DFT results

With DFT-PBEsol, we obtain for ordered MgSn$_{0.5}$Ge$_{0.5}$O$_{3}$ in #146 a hole mass (harmonic mean over directions) of 1.872 m_e, a shear modulus (Hill average) of 86.64 GPa, a Young's modulus (Hill average) of 220.1 GPa, a highest zone-centre vibration of the computed cell of 648.0 cm⁻¹, an energy of mixing from MgGeO3 and MgSnO3 in the R-3 structure of 10.86 meV/atom and a Poisson's ratio (Hill average) of 0.270.
With r2SCAN+D3(BJ), we obtain for CsRb2KH4 in P4/mmm an electron effective mass of 0.53 electron masses.